Simulation summary

Formula, Space group, System, Theory, Remark, Result
SmRbO2, R-3m, substitutional fluorine impurity at the oxygen site, r²SCAN with HSE06 band edges, further charges may be stable, N_unpaired (q = +1) 0.00; N_unpaired (q = 0) 1
Sn2S3, P21/m, -, r²SCAN+rVV10, -, exfoliation energy per unit area 19.8 meV/Å^2; E_exfoliation 79 meV per atom; monolayer ionization energy 5.89 eV